Calculated properties

We ran r2SCAN meta-GGA on migration of bismuth in the plane of the coincidence interface between Cu(111) and the Ti-terminated (111) face of TiN (periodic interface cell with 4:3 surface cells, 30° between the lattices, TiN strain -2.4% × -2.4%) (remark: this method missed its lab check; an idealized interface) and found that its migration energy of the Bi–vacancy pair on Cu sites along [-101] is 0.81 eV and its migration energy of the Bi–vacancy pair on Cu sites along [1-21] is 0.81 eV.